At the r²SCAN level, Ir₆Mg₂B [Fm3̄m, #225] shows a volume of 13.9 Å³/atom.
At the r²SCAN level, Th3AsN3 [R-3] shows a density of 8.85 g/cm³, an energy above competing phases of 14 meV/atom and a cohesive energy of 6.81 eV/atom.
According to band alignment (HSE06, as a correction to r2SCAN+rVV10), the (010) face of VGaI₂Br [Cmcm, #63] (remark: about 0.4 eV less on a face of like energy; the crystal distorts in a learned potential) has a limiting barrier from silicon by HSE06 of 0.54 eV.
At the r2SCAN+rVV10 level, the (010) face of CdMgSb₄SiBr₈ [Cm, #8] shows a surface energy of 0.41 J/m2.